When RuO2* → RuO* + O* on Ru(10-15) is calculated with harmonic transition-state theory on r²SCAN+rVV10//rev-vdW-DF2 (remark: the same calculation in rev-vdW-DF2 missed its lab check on barriers), the log10 of the forward rate constant in s⁻¹ at 200 °C is 8.8, the log10 of the forward rate constant in s⁻¹ at 300 °C is 9.5, the log10 of the forward rate constant in s⁻¹ at 400 °C is 9.9, the log10 of the reverse reaction rate per site in s⁻¹ at unit coverages and 300 °C is 4.1 and the common logarithm of the reaction probability per molecule striking the surface from the gas at 300 °C is 0.0.
When SiClI* → SiCl* + I* on the Si-terminated (10-11) surface of hexagonal MoSi2 is calculated with harmonic transition-state theory on rev-vdW-DF2 (remark: this method missed its lab check on barriers; the surface itself rearranges; the saddle has no imaginary mode on a rigid slab; the barrier may be too low, as DFT didn't follow the whole path), the log10 of the forward rate constant in s⁻¹ at 200 °C is 9.2, the log10 of the forward rate constant in s⁻¹ at 300 °C is 9.8, the log10 of the forward rate constant in s⁻¹ at 400 °C is 10.2 and the log10 of the reverse reaction rate per site in s⁻¹ at unit coverages and 300 °C is 4.9.
We ran harmonic transition-state theory on r²SCAN+rVV10//rev-vdW-DF2 on the reaction chain-C6* → CCCCC* + C* on Al-terminated θ-CuAl2(001) (chain-C6: a chain of bare carbon atoms) (remark: the same calculation in rev-vdW-DF2 missed its lab check on barriers; the surface itself rearranges) and found that its log10 of the forward rate constant in s⁻¹ at 200 °C is -3.8, its log10 of the forward rate constant in s⁻¹ at 300 °C is -0.9, its log10 of the forward rate constant in s⁻¹ at 400 °C is 1.2 and its log10 of the reverse reaction rate per site in s⁻¹ at unit coverages and 300 °C is -1.2.
When the reaction Al(N(CH3)2)2F* → Al(N(CH3)2)F* + N(CH3)2* on Al-terminated Al3Ta(110) is calculated with harmonic transition-state theory on rev-vdW-DF2 (remark: this method missed its lab check on barriers), the log10 of the forward rate constant in s⁻¹ at 200 °C is 2.9, the log10 of the forward rate constant in s⁻¹ at 300 °C is 4.7, the log10 of the forward rate constant in s⁻¹ at 400 °C is 6.0, the log10 of the reverse reaction rate per site in s⁻¹ at unit coverages and 300 °C is 7.7 and the common logarithm of the reaction probability per molecule striking the surface from the gas at 300 °C is 0.0.